With r²SCAN, we obtain for SnCr<sub>6</sub>Ca (Cmcm) a density of 5.65 g/cm³, an energy above competing phases of 95 meV/atom and a cohesive energy of 3.38 eV/atom.

Calculations on RuO<sub>3</sub> (ruthenium trioxide) (Cmcm) with r²SCAN+rVV10 yield a largest atomic moment of 0.50 μB, a magnetisation of 0.00 T, a size of the spin polarisation at Fermi level of 0.00 % and a lead of parallel spins over the best other order of -28 meV per magnetic atom.

Calculations on HfPtTeSe<sub>6</sub> (Pm) with r²SCAN+rVV10 yield a computed least direct gap of 0.57 eV.

With r²SCAN, we obtain for Ga<sub>4</sub>PdCr<sub>6</sub> (Cmc2<sub>1</sub>) a largest atomic moment of 3.15 μB, a magnetisation of 0.00 T and a size of the spin polarisation at Fermi level of 0.00 %.